Simulation summary

crystal, symmetry, method, refractive index in the long-wavelength limit, electronic part of the relative permittivity (εel), n at 589 nm, static electronic birefringence, birefringence Δn at 589 nm, constringence
K3Pa2NpN6, C2/m, r²SCAN shifted to the HSE06 gap, 2.31, 5.34, 2.41, 0.429, 0.496, 17
CH4NaO7P2Sm, P2_1/c, r²SCAN+rVV10 shifted to the HSE06 gap, 1.67, 2.80, 1.69, 0.023, 0.024, 68